Calculated properties

Formula	Symmetry	Case	Method	Electron effective mass [m_e]
GaAl4PAs4	R3m	-	SCAN	0.33
CaAgTeBr	No. 166	-	LDA	0.23
In2Sc3AlN6	No. 6	-	HSE12s	0.49
LaYAl2O6	No. 44	at 6 GPa	vdW-DF-cx	0.75